Relaxed structures from a DFT study of the reaction N-TiCl3* + N2H4 → N-TiCl2(NHNH2)* + HCl (co-reactant's ligand exchange; following N-H* + TiCl4 → N-TiCl3* + HCl; the grafted Ti is bonded to one N and two NH of the surface) on TiN(111), with a full layer of NH in the places of the next N

They can include metastable forms and reference structures, such as a clean host or a free molecule. Learned potentials proposed many of the starting structures, and made any amorphous part.

A slab (Cl2H14N50O12Ti49), relaxed in r2SCAN+rVV10 with the first 48 atoms held:
127
Lattice="10.3475 0 0 -5.1737 8.9612 0 0 0 27.5" pbc="T T F"
O 1.725 0 6
O 6.898 0 6
O -0.862 1.494 6
O 4.312 1.494 6
O 1.725 2.987 6
O 6.898 2.987 6
O -0.862 4.481 6
O 4.312 4.481 6
O -3.449 5.974 6
O 1.725 5.974 6
O -0.862 7.468 6
O 4.312 7.468 6
Ti 3.449 0 6.95
Ti 8.623 0 6.95
Ti 0.862 1.494 6.95
Ti 6.036 1.494 6.95
Ti -1.725 2.987 6.95
Ti 3.449 2.987 6.95
Ti 0.862 4.481 6.95
Ti 6.036 4.481 6.95
Ti -1.725 5.974 6.95
Ti 3.449 5.974 6.95
Ti -4.312 7.468 6.95
Ti 0.862 7.468 6.95
N 0 0 8.17
N 5.174 0 8.17
N 2.587 1.494 8.17
N 7.761 1.494 8.17
N 0 2.987 8.17
N 5.174 2.987 8.17
N -2.587 4.481 8.17
N 2.587 4.481 8.17
N 0 5.974 8.17
N 5.174 5.974 8.17
N -2.587 7.468 8.17
N 2.587 7.468 8.17
Ti 1.725 0 9.389
Ti 6.898 0 9.389
Ti -0.862 1.494 9.389
Ti 4.312 1.494 9.389
Ti 1.725 2.987 9.389
Ti 6.898 2.987 9.389
Ti -0.862 4.481 9.389
Ti 4.312 4.481 9.389
Ti -3.449 5.974 9.389
Ti 1.725 5.974 9.389
Ti -0.862 7.468 9.389
Ti 4.312 7.468 9.389
N 3.451 0 10.614
N 8.618 0.004 10.615
N 0.858 1.49 10.609
N 6.036 1.494 10.614
N -1.724 2.987 10.614
N 3.446 2.983 10.608
N 0.862 4.481 10.613
N 6.041 4.481 10.607
N -1.717 5.975 10.609
N 3.448 5.976 10.607
N -4.311 7.468 10.609
N 0.862 7.473 10.616
Ti 5.177 0.007 11.843
Ti 2.574 1.491 11.83
Ti 7.752 1.497 11.846
Ti 0.003 2.982 11.833
Ti 5.171 2.995 11.823
Ti -2.576 4.488 11.833
Ti 2.591 4.486 11.821
Ti 0.003 5.978 11.842
Ti 5.165 5.977 11.815
Ti -2.584 7.463 11.826
Ti 2.592 7.46 11.834
Ti 5.17 8.956 11.836
N 4.312 1.491 13.046
N 1.729 2.982 13.041
N 6.903 2.982 13.045
N 4.305 4.493 13.036
N -3.444 5.97 13.031
N 4.303 7.469 13.046
N 6.891 0.013 13.067
N 9.485 1.492 13.062
N -0.85 4.48 13.06
N 1.732 5.984 13.05
N -0.861 7.466 13.063
N -3.456 8.949 13.052
Ti 6.059 4.467 14.229
Ti 6.035 7.452 14.241
Ti 8.611 0.008 14.31
Ti 0.857 1.476 14.312
Ti -1.714 3.005 14.312
Ti 3.444 2.956 14.253
Ti 0.879 4.476 14.252
Ti -1.706 5.967 14.319
Ti 3.453 5.997 14.267
Ti 0.873 7.487 14.316
Ti -1.738 8.946 14.304
Ti 5.999 1.562 14.356
N 2.573 1.477 15.334
N 5.145 3.048 15.35
N -2.575 4.491 15.342
N -2.599 7.452 15.347
N 5.162 0.015 15.361
N 7.756 1.512 15.362
N 0.021 2.989 15.354
N 2.673 4.449 15.43
N 5.155 5.893 15.446
N 0.031 5.968 15.355
N 2.588 7.472 15.351
N 5.171 8.938 15.352
H 2.7 1.577 16.343
H 7.493 4.48 16.332
H 2.157 4.59 16.304
H 5.561 6.363 16.282
H 5.13 0.078 16.376
H 7.723 1.512 16.377
H 0.018 3 16.37
H 0.036 5.966 16.372
H 2.66 7.308 16.36
H -2.713 7.415 16.358
H 5.193 8.897 16.367
Ti 4.474 4.296 16.714
N 6.033 4.779 17.817
Cl 3.908 2.504 18.123
Cl 3.148 5.853 18.117
N 6.322 6.157 18.055
H -3.137 6.244 18.54
H 6.106 4.232 18.673
H 5.591 6.548 18.652

A slab (Cl2H14N50O12Ti49), relaxed in r2SCAN+rVV10 with the first 48 atoms held:
127
Lattice="10.3475 0 0 -5.1737 8.9612 0 0 0 27.5" pbc="T T F"
O 1.725 0 6
O 6.898 0 6
O -0.862 1.494 6
O 4.312 1.494 6
O 1.725 2.987 6
O 6.898 2.987 6
O -0.862 4.481 6
O 4.312 4.481 6
O -3.449 5.974 6
O 1.725 5.974 6
O -0.862 7.468 6
O 4.312 7.468 6
Ti 3.449 0 6.95
Ti 8.623 0 6.95
Ti 0.862 1.494 6.95
Ti 6.036 1.494 6.95
Ti -1.725 2.987 6.95
Ti 3.449 2.987 6.95
Ti 0.862 4.481 6.95
Ti 6.036 4.481 6.95
Ti -1.725 5.974 6.95
Ti 3.449 5.974 6.95
Ti -4.312 7.468 6.95
Ti 0.862 7.468 6.95
N 0 0 8.17
N 5.174 0 8.17
N 2.587 1.494 8.17
N 7.761 1.494 8.17
N 0 2.987 8.17
N 5.174 2.987 8.17
N -2.587 4.481 8.17
N 2.587 4.481 8.17
N 0 5.974 8.17
N 5.174 5.974 8.17
N -2.587 7.468 8.17
N 2.587 7.468 8.17
Ti 1.725 0 9.389
Ti 6.898 0 9.389
Ti -0.862 1.494 9.389
Ti 4.312 1.494 9.389
Ti 1.725 2.987 9.389
Ti 6.898 2.987 9.389
Ti -0.862 4.481 9.389
Ti 4.312 4.481 9.389
Ti -3.449 5.974 9.389
Ti 1.725 5.974 9.389
Ti -0.862 7.468 9.389
Ti 4.312 7.468 9.389
N 3.449 0 10.609
N 8.62 0.003 10.611
N 0.865 1.494 10.611
N 6.035 1.496 10.613
N -1.723 2.988 10.61
N 3.452 2.987 10.611
N 0.866 4.48 10.611
N 6.036 4.479 10.611
N -1.725 5.973 10.609
N 3.449 5.976 10.611
N 0.862 7.47 10.611
N 6.035 7.467 10.612
Ti 5.171 0.004 11.837
Ti 10.344 0.001 11.825
Ti 2.592 1.493 11.835
Ti 7.761 1.498 11.838
Ti 0.001 2.988 11.83
Ti 5.174 2.994 11.836
Ti 2.592 4.48 11.837
Ti 7.758 4.479 11.834
Ti 0.002 5.974 11.824
Ti 5.174 5.969 11.836
Ti -2.587 7.469 11.828
Ti 2.588 7.471 11.83
N 1.732 2.987 13.05
N -0.861 4.478 13.045
N 1.722 5.976 13.048
N 6.895 5.969 13.046
N -0.864 7.468 13.049
N 4.309 7.47 13.048
N -3.447 8.96 13.048
N 6.898 0.004 13.051
N -0.861 1.492 13.052
N 4.311 1.495 13.054
N 6.898 2.988 13.052
N 4.313 4.48 13.058
Ti 3.453 0 14.308
Ti 8.619 0.006 14.304
Ti 0.865 1.494 14.284
Ti 6.035 1.487 14.282
Ti -1.725 2.986 14.288
Ti 3.449 2.986 14.291
Ti 0.864 4.48 14.284
Ti 6.04 4.483 14.292
Ti -1.728 5.971 14.272
Ti 3.45 5.97 14.285
Ti 0.855 7.47 14.291
Ti 6.035 7.464 14.274
N 2.579 1.486 15.347
N 7.768 1.487 15.348
N 2.58 4.487 15.348
N -0.003 5.971 15.348
N 5.164 5.981 15.349
N -2.593 7.46 15.348
N -0.009 8.952 15.336
N 5.175 8.956 15.349
N 0.005 2.989 15.351
N 5.183 2.981 15.444
N -2.576 4.474 15.355
N 2.582 7.468 15.355
H 0.028 0.003 16.364
H 5.278 0.057 16.356
H 2.588 1.545 16.362
H 7.683 1.575 16.361
H 0.011 2.985 16.367
H 2.529 4.44 16.362
H -2.517 4.572 16.364
H -0.022 5.969 16.363
H 5.224 6.088 16.358
H -2.599 7.443 16.363
H 2.596 7.42 16.368
Ti 5.302 3.238 17.247
N 5.978 0.52 18.134
N 6.347 1.89 18.126
H 1.631 8.898 18.228
Cl 3.293 2.983 18.294
Cl 6.27 5.044 18.286
H 5.361 0.33 18.919
H 6.781 2.187 18.999
